According to GGA-PBEsol, In substituting for Mg in MgO2 (Pa-3) (6.25% In) has a net spin magnetic moment per cell of 1 μ_B and a maximum spin magnetic moment on a single atom of 0.440 μ_B. According to r²SCAN, the point defect Zn_Al in Al1 In2 N4 Sc1 (P3m1) (1 in 4) (remark: doubtful: the moment doesn't fit the electron count, so bands are partly filled on this k-mesh) has a net spin magnetic moment per cell of 0.748 μ_B and a maximum spin magnetic moment on a single atom of 0.169 μ_B. At the r2SCAN50 level, the point defect Ba_Cs in Br6 Cs2 Fe1 Na1 (I4/mmm) (1 in 6) (remark: not the ground state) shows a net spin magnetic moment per cell of 14 μ_B and a maximum spin magnetic moment on a single atom of 4.273 μ_B. At the SCAN+rVV10 level, Ta substituting for Ga in zinc-blende GaP (F-43m) (1 in 16) shows a net spin magnetic moment per cell of 2 μ_B and a maximum spin magnetic moment on a single atom of 1.043 μ_B.